compound	system	functional	remark	result
the gas-phase reaction MoCp2 + cyclo[NHSiH2NHSiH2] → MoH(cyclo[NSiH2NHSiH2])Cp2	second reactant: a molecular model of a silazane ring of two Si; surface modeled: silicon nitride	transition-state theory with Eckart tunneling on PBE0-D3(BJ)//ωB97X-D3(BJ)	not checked against measurements; a structure keeps a stray imaginary mode; needs a change of spin, so may be far slower; another path, which needs no crossing of spins, may set the rate	log10 of the rate constant in cm³ molecule⁻¹ s⁻¹ (100 °C, singlet path, high-pressure limit) -19.9; log10 of the rate constant in cm³ molecule⁻¹ s⁻¹ (200 °C, singlet path, high-pressure limit) -19.0; log10 of the rate constant in cm³ molecule⁻¹ s⁻¹ (300 °C, singlet path, high-pressure limit) -18.4; log10 of the rate constant in cm³ molecule⁻¹ s⁻¹ (400 °C, singlet path, high-pressure limit) -17.9
the gas-phase ligand exchange Ti(N(CH3)2)3Cp + AlCl3 → Ti(N(CH3)2)3Cl + AlCpCl2	-	transition-state theory with Eckart tunneling on PBE0-D3(BJ)//ωB97X-D3(BJ)	not checked against measurements; a lower saddle may exist; a far lower saddle may exist; the pair may be trapped as a complex; another path may be far faster	log10 of the rate constant in cm³ molecule⁻¹ s⁻¹ (100 °C, high-pressure limit) -14.7; log10 of the rate constant in cm³ molecule⁻¹ s⁻¹ (200 °C, high-pressure limit) -15.0; log10 of the rate constant in cm³ molecule⁻¹ s⁻¹ (300 °C, high-pressure limit) -15.1; log10 of the rate constant in cm³ molecule⁻¹ s⁻¹ (400 °C, high-pressure limit) -15.2
the gas-phase protolysis SiH3N(CH3)2 + (CH3)3CNH2 → SiH3NHC(CH3)3 + HN(CH3)2	-	transition-state theory with Eckart tunneling on PBE0-D3(BJ)//ωB97X-D3(BJ)	the same calculation in ωB97M-V missed its lab check on rates	log10 of the rate constant in cm³ molecule⁻¹ s⁻¹ (100 °C, high-pressure limit) -28.5; log10 of the rate constant in cm³ molecule⁻¹ s⁻¹ (200 °C, high-pressure limit) -25.9; log10 of the rate constant in cm³ molecule⁻¹ s⁻¹ (300 °C, high-pressure limit) -24.2; log10 of the rate constant in cm³ molecule⁻¹ s⁻¹ (400 °C, high-pressure limit) -22.9
gas-phase conversion of Ni(CH<sub>2</sub>CHCH<sub>2</sub>)<sub>2</sub> to Ni(CH<sub>2</sub>CHCH<sub>2</sub>)I via protonolysis by HI with release of CH<sub>3</sub>CHCH<sub>2</sub>	-	transition-state theory with Eckart tunneling on ωB97M-V//ωB97X-D3(BJ)	this method missed its lab check on rates	log10 of the rate constant in cm³ molecule⁻¹ s⁻¹ (100 °C, high-pressure limit) -16.0; log10 of the rate constant in cm³ molecule⁻¹ s⁻¹ (200 °C, high-pressure limit) -15.4; log10 of the rate constant in cm³ molecule⁻¹ s⁻¹ (300 °C, high-pressure limit) -14.9; log10 of the rate constant in cm³ molecule⁻¹ s⁻¹ (400 °C, high-pressure limit) -14.6
the gas-phase ligand exchange TiF4 + BBr3 → TiBrF3 + BBr2F	-	transition-state theory with Eckart tunneling on CCSD(T)//ωB97X-D3(BJ)	not checked against measurements; its basis overbinds saddles with such heavy atoms, so the barrier is probably too low	log10 of the rate constant in cm³ molecule⁻¹ s⁻¹ (100 °C, high-pressure limit) -15.8; log10 of the rate constant in cm³ molecule⁻¹ s⁻¹ (200 °C, high-pressure limit) -15.4; log10 of the rate constant in cm³ molecule⁻¹ s⁻¹ (300 °C, high-pressure limit) -15.1; log10 of the rate constant in cm³ molecule⁻¹ s⁻¹ (400 °C, high-pressure limit) -14.8
gas-phase reaction RhCl₃ + PH₃ → Rh(PH₂)Cl₂ + HCl	-	transition-state theory with Eckart tunneling on ωB97M-V//ωB97X-D3(BJ)	this method missed its lab check on rates; in ωB97M-V at 300 °C it's limited by collisions, so only an upper bound; a ground state's spin is unsure; needs a change of spin, so may be far slower; overstated, as the saddle lies below the reactants	log10 of the rate constant in cm³ molecule⁻¹ s⁻¹ (100 °C, singlet path, high-pressure limit) -9.4; log10 of the rate constant in cm³ molecule⁻¹ s⁻¹ (200 °C, singlet path, high-pressure limit) -9.3; log10 of the rate constant in cm³ molecule⁻¹ s⁻¹ (300 °C, singlet path, high-pressure limit) -9.3; log10 of the rate constant in cm³ molecule⁻¹ s⁻¹ (400 °C, singlet path, high-pressure limit) -9.3
gas-phase oxidative addition MoHCp(CO)2 + H2 → MoH3Cp(CO)2	-	transition-state theory with Eckart tunneling on r2SCAN-D4//ωB97X-D3(BJ)	the same calculation in ωB97M-V missed its lab check on rates; in ωB97M-V at 300 °C it's limited by collisions, so only an upper bound; overstated, as the saddle lies below the reactants; may be far slower at low pressure	log10 of the rate constant in cm³ molecule⁻¹ s⁻¹ (100 °C, high-pressure limit) -8.8; log10 of the rate constant in cm³ molecule⁻¹ s⁻¹ (200 °C, high-pressure limit) -8.8; log10 of the rate constant in cm³ molecule⁻¹ s⁻¹ (300 °C, high-pressure limit) -8.7; log10 of the rate constant in cm³ molecule⁻¹ s⁻¹ (400 °C, high-pressure limit) -8.7
the gas-phase silylation Ni(Me-amd)2 + Si2H6 → Ni(Me-amd)(SiH3) + SiH3N(C(CH3)(NCH3))(CH3)	Me-amd: N,N'-dimethylacetamidinate	transition-state theory with Eckart tunneling on r2SCAN-D4//ωB97X-D3(BJ)	not checked against measurements; needs a change of spin, so may be far slower; another path, which needs no crossing of spins, may set the rate; a far lower saddle may exist; another path may be far faster	log10 of the rate constant in cm³ molecule⁻¹ s⁻¹ (100 °C, triplet path, high-pressure limit) -20.2; log10 of the rate constant in cm³ molecule⁻¹ s⁻¹ (200 °C, triplet path, high-pressure limit) -19.0; log10 of the rate constant in cm³ molecule⁻¹ s⁻¹ (300 °C, triplet path, high-pressure limit) -18.1; log10 of the rate constant in cm³ molecule⁻¹ s⁻¹ (400 °C, triplet path, high-pressure limit) -17.5
gas-phase ligand exchange between MoO<sub>2</sub>I<sub>2</sub> and BCl<sub>3</sub> to form MoO<sub>2</sub>ClI and BCl<sub>2</sub>I	-	transition-state theory with Eckart tunneling on ωB97M-V//ωB97X-D3(BJ)	not checked against measurements; a lower saddle may exist	log10 of the rate constant in cm³ molecule⁻¹ s⁻¹ (100 °C, high-pressure limit) -23.6; log10 of the rate constant in cm³ molecule⁻¹ s⁻¹ (200 °C, high-pressure limit) -21.8; log10 of the rate constant in cm³ molecule⁻¹ s⁻¹ (300 °C, high-pressure limit) -20.5; log10 of the rate constant in cm³ molecule⁻¹ s⁻¹ (400 °C, high-pressure limit) -19.6
the gas-phase protolysis RhCp(CO)2 + HBr → RhBr(CO)2 + CpH	-	transition-state theory with Eckart tunneling on PW6B95-D3(BJ)//ωB97X-D3(BJ)	the same calculation in ωB97M-V missed its lab check on rates; a lower saddle may exist	log10 of the rate constant in cm³ molecule⁻¹ s⁻¹ (100 °C, high-pressure limit) -26.5; log10 of the rate constant in cm³ molecule⁻¹ s⁻¹ (200 °C, high-pressure limit) -23.9; log10 of the rate constant in cm³ molecule⁻¹ s⁻¹ (300 °C, high-pressure limit) -22.1; log10 of the rate constant in cm³ molecule⁻¹ s⁻¹ (400 °C, high-pressure limit) -20.9
gas-phase insertion NbH3Cp2 + SiCl2 → NbH2(SiHCl2)Cp2	-	transition-state theory with Eckart tunneling on PW6B95-D3(BJ)//ωB97X-D3(BJ)	the same calculation in ωB97M-V missed its lab check on rates; overstated, as the saddle lies below the reactants; may be far slower at low pressure	log10 of the rate constant in cm³ molecule⁻¹ s⁻¹ (100 °C, high-pressure limit) -9.6; log10 of the rate constant in cm³ molecule⁻¹ s⁻¹ (200 °C, high-pressure limit) -9.8; log10 of the rate constant in cm³ molecule⁻¹ s⁻¹ (300 °C, high-pressure limit) -10.5; log10 of the rate constant in cm³ molecule⁻¹ s⁻¹ (400 °C, high-pressure limit) -11.2
gas-phase conversion of GeH<sub>2</sub>I<sub>2</sub> to GeHI<sub>3</sub> via protonolysis by HI with release of H<sub>2</sub>	-	transition-state theory with Eckart tunneling on PW6B95-D3(BJ)//ωB97X-D3(BJ)	the same calculation in ωB97M-V missed its lab check on rates	log10 of the rate constant in cm³ molecule⁻¹ s⁻¹ (100 °C, high-pressure limit) -34.2; log10 of the rate constant in cm³ molecule⁻¹ s⁻¹ (200 °C, high-pressure limit) -29.7; log10 of the rate constant in cm³ molecule⁻¹ s⁻¹ (300 °C, high-pressure limit) -26.8; log10 of the rate constant in cm³ molecule⁻¹ s⁻¹ (400 °C, high-pressure limit) -24.7
gas-phase conversion of MoCl<sub>5</sub> to MoBrCl<sub>4</sub> via protonolysis by HBr with release of HCl	-	transition-state theory with Eckart tunneling on CCSD(T)//ωB97X-D3(BJ)	the same calculation in ωB97M-V missed its lab check on rates; its basis overbinds saddles with such heavy atoms, so the barrier is probably too low	log10 of the rate constant in cm³ molecule⁻¹ s⁻¹ (100 °C, high-pressure limit) -16.6; log10 of the rate constant in cm³ molecule⁻¹ s⁻¹ (200 °C, high-pressure limit) -16.0; log10 of the rate constant in cm³ molecule⁻¹ s⁻¹ (300 °C, high-pressure limit) -15.5; log10 of the rate constant in cm³ molecule⁻¹ s⁻¹ (400 °C, high-pressure limit) -15.2
gas-phase conversion of Ta(NH<sub>2</sub>)<sub>3</sub>Cl<sub>2</sub> to Ta(NH<sub>2</sub>)<sub>4</sub>Cl via protonolysis by NH<sub>3</sub> with release of HCl	-	transition-state theory with Eckart tunneling on PW6B95-D3(BJ)//ωB97X-D3(BJ)	the same calculation in ωB97M-V missed its lab check on rates	log10 of the rate constant in cm³ molecule⁻¹ s⁻¹ (100 °C, high-pressure limit) -20.4; log10 of the rate constant in cm³ molecule⁻¹ s⁻¹ (200 °C, high-pressure limit) -18.9; log10 of the rate constant in cm³ molecule⁻¹ s⁻¹ (300 °C, high-pressure limit) -17.9; log10 of the rate constant in cm³ molecule⁻¹ s⁻¹ (400 °C, high-pressure limit) -17.2
CH<sub>4</sub> oxidative addition at Rh(Me-amd)(CO)<sub>2</sub> forming RhH(Me-amd)(CH<sub>3</sub>)(CO)<sub>2</sub> in the gas phase	Me-amd: N,N'-dimethylacetamidinate	transition-state theory with Eckart tunneling on PBE0-D3(BJ)//ωB97X-D3(BJ)	the same calculation in ωB97M-V missed its lab check on rates; may be far slower at low pressure	log10 of the rate constant in cm³ molecule⁻¹ s⁻¹ (100 °C, high-pressure limit) -35.2; log10 of the rate constant in cm³ molecule⁻¹ s⁻¹ (200 °C, high-pressure limit) -30.4; log10 of the rate constant in cm³ molecule⁻¹ s⁻¹ (300 °C, high-pressure limit) -27.3; log10 of the rate constant in cm³ molecule⁻¹ s⁻¹ (400 °C, high-pressure limit) -25.0
gas-phase protolysis Ru(CH3)Cp(CO)2 + HCOOH → Ru(HCOO)(CH3)(CO)2 + CpH	-	transition-state theory with Eckart tunneling on PW6B95-D3(BJ)//ωB97X-D3(BJ) (ωB97X-V for some structures)	the same calculation in ωB97M-V missed its lab check on rates; part of the path wasn't followed, so the barrier may be higher	log10 of the rate constant in cm³ molecule⁻¹ s⁻¹ (100 °C, high-pressure limit) -35.7; log10 of the rate constant in cm³ molecule⁻¹ s⁻¹ (200 °C, high-pressure limit) -31.3; log10 of the rate constant in cm³ molecule⁻¹ s⁻¹ (300 °C, high-pressure limit) -28.4; log10 of the rate constant in cm³ molecule⁻¹ s⁻¹ (400 °C, high-pressure limit) -26.3
gas-phase conversion of GeH(NH<sub>2</sub>)<sub>3</sub> to Ge(NH<sub>2</sub>)<sub>4</sub> via protonolysis by NH<sub>3</sub> with release of H<sub>2</sub>	-	transition-state theory with Eckart tunneling on r2SCAN-D4//ωB97X-D3(BJ)	the same calculation in ωB97M-V missed its lab check on rates	log10 of the rate constant in cm³ molecule⁻¹ s⁻¹ (100 °C, high-pressure limit) -33.9; log10 of the rate constant in cm³ molecule⁻¹ s⁻¹ (200 °C, high-pressure limit) -29.8; log10 of the rate constant in cm³ molecule⁻¹ s⁻¹ (300 °C, high-pressure limit) -27.1; log10 of the rate constant in cm³ molecule⁻¹ s⁻¹ (400 °C, high-pressure limit) -25.1
gas-phase conversion of CrO<sub>2</sub>Cl<sub>2</sub> to CrO<sub>2</sub>ClI via protonolysis by HI with release of HCl	-	transition-state theory with Eckart tunneling on r2SCAN-D4//ωB97X-D3(BJ)	the same calculation in ωB97M-V missed its lab check on rates	log10 of the rate constant in cm³ molecule⁻¹ s⁻¹ (100 °C, high-pressure limit) -22.4; log10 of the rate constant in cm³ molecule⁻¹ s⁻¹ (200 °C, high-pressure limit) -20.5; log10 of the rate constant in cm³ molecule⁻¹ s⁻¹ (300 °C, high-pressure limit) -19.1; log10 of the rate constant in cm³ molecule⁻¹ s⁻¹ (400 °C, high-pressure limit) -18.2
Mo(CH<sub>2</sub>CHCH<sub>2</sub>)<sub>4</sub> + SiH<sub>3</sub>N(CH<sub>3</sub>)<sub>2</sub> → Mo(CH<sub>2</sub>CHCH<sub>2</sub>)<sub>3</sub>(N(CH<sub>3</sub>)<sub>2</sub>) + SiH<sub>3</sub>CH<sub>2</sub>CHCH<sub>2</sub> ligand-transfer reaction in the gas phase	-	transition-state theory with Eckart tunneling on PW6B95-D3(BJ)//ωB97X-D3(BJ)	not checked against measurements; part of the path wasn't followed, so the barrier may be higher	log10 of the rate constant in cm³ molecule⁻¹ s⁻¹ (100 °C, high-pressure limit) -43.1; log10 of the rate constant in cm³ molecule⁻¹ s⁻¹ (200 °C, high-pressure limit) -37.4; log10 of the rate constant in cm³ molecule⁻¹ s⁻¹ (300 °C, high-pressure limit) -33.6; log10 of the rate constant in cm³ molecule⁻¹ s⁻¹ (400 °C, high-pressure limit) -30.9
gas-phase ligand exchange via proton transfer TaI<sub>5</sub> + CH<sub>3</sub>CH(CH<sub>3</sub>)OH → Ta(CH<sub>3</sub>CH(CH<sub>3</sub>)O)I4 + HI	-	transition-state theory with Eckart tunneling on r2SCAN-D4//ωB97X-D3(BJ)	the same calculation in ωB97M-V missed its lab check on rates; overstated, as the saddle lies below the reactants	log10 of the rate constant in cm³ molecule⁻¹ s⁻¹ (100 °C, high-pressure limit) -13.3; log10 of the rate constant in cm³ molecule⁻¹ s⁻¹ (200 °C, high-pressure limit) -13.8; log10 of the rate constant in cm³ molecule⁻¹ s⁻¹ (300 °C, high-pressure limit) -14.1; log10 of the rate constant in cm³ molecule⁻¹ s⁻¹ (400 °C, high-pressure limit) -14.3
the gas-phase abstraction AlH(CH3)2 + CF3 → AlH(CH2)(CH3) + CHF3	-	transition-state theory with Eckart tunneling on CCSD(T)//ωB97X-D3(BJ)	this method's rates of abstraction were about tenfold off measurements	log10 of the rate constant in cm³ molecule⁻¹ s⁻¹ (100 °C, high-pressure limit) -18.5; log10 of the rate constant in cm³ molecule⁻¹ s⁻¹ (200 °C, high-pressure limit) -17.7; log10 of the rate constant in cm³ molecule⁻¹ s⁻¹ (300 °C, high-pressure limit) -17.1; log10 of the rate constant in cm³ molecule⁻¹ s⁻¹ (400 °C, high-pressure limit) -16.6
gas-phase conversion of WCl<sub>6</sub> to WBrCl<sub>5</sub> via protonolysis by HBr with release of HCl	-	transition-state theory with Eckart tunneling on r2SCAN-D4//ωB97X-D3(BJ)	the same calculation in ωB97M-V missed its lab check on rates	log10 of the rate constant in cm³ molecule⁻¹ s⁻¹ (100 °C, high-pressure limit) -29.2; log10 of the rate constant in cm³ molecule⁻¹ s⁻¹ (200 °C, high-pressure limit) -25.6; log10 of the rate constant in cm³ molecule⁻¹ s⁻¹ (300 °C, high-pressure limit) -23.2; log10 of the rate constant in cm³ molecule⁻¹ s⁻¹ (400 °C, high-pressure limit) -21.5
the gas-phase abstraction Ir(cod)Cp + OH → Ir(cyclo[CH2CH2CHCHCH2CHCHCH])Cp + H2O	cod: 1,5-cyclooctadiene	transition-state theory with Eckart tunneling on PBE0-D3(BJ)//ωB97X-D3(BJ)	not checked against measurements; overstated, as the saddle lies below the reactants	log10 of the rate constant in cm³ molecule⁻¹ s⁻¹ (100 °C, high-pressure limit) -9.6; log10 of the rate constant in cm³ molecule⁻¹ s⁻¹ (200 °C, high-pressure limit) -10.2; log10 of the rate constant in cm³ molecule⁻¹ s⁻¹ (300 °C, high-pressure limit) -10.7; log10 of the rate constant in cm³ molecule⁻¹ s⁻¹ (400 °C, high-pressure limit) -11.0
gas-phase conversion of WCl<sub>4</sub>F<sub>2</sub> to WCl<sub>3</sub>F<sub>3</sub> via protonolysis by HF with release of HCl	-	transition-state theory with Eckart tunneling on PBE0-D3(BJ)//ωB97X-D3(BJ)	the same calculation in ωB97M-V missed its lab check on rates	log10 of the rate constant in cm³ molecule⁻¹ s⁻¹ (100 °C, high-pressure limit) -22.9; log10 of the rate constant in cm³ molecule⁻¹ s⁻¹ (200 °C, high-pressure limit) -20.8; log10 of the rate constant in cm³ molecule⁻¹ s⁻¹ (300 °C, high-pressure limit) -19.4; log10 of the rate constant in cm³ molecule⁻¹ s⁻¹ (400 °C, high-pressure limit) -18.4